{"formula": "gallium-doped germanium grown at 750 °C with a dopant concentration of 10^17.9 cm⁻³", "xc": "Our DFT code (r2SCAN)", "remark": "in holes, at the solubility limit", "log₁₀ of the upper limit on doping in cm⁻³": 20.85}
{"formula": "ZnTe co-doped with 10^17 cm⁻³ P and 10^17.5 cm⁻³ S and grown at 900 °C with an anion share of 0.2", "xc": "Our DFT code (r2SCAN)", "remark": "in holes, at the solubility limit", "log₁₀ of the upper limit on doping in cm⁻³": 20.35}
{"formula": "aluminum-doped 4H-SiC with a doping concentration of 10^20.1 cm⁻³, grown at 2200 °C and anion share 1", "xc": "HSE06 defect energies in mass action", "remark": "in holes, at the solubility limit", "log₁₀ of the upper limit on doping in cm⁻³": 19.38}
{"formula": "GaSb, doped with 10^19.6 cm⁻³ Zn, grown at 600 °C with anion share 0.5", "xc": "VASP (PBEsol with hybrid band edges)", "remark": "in holes, at the solubility limit", "log₁₀ of the upper limit on doping in cm⁻³": 20.22}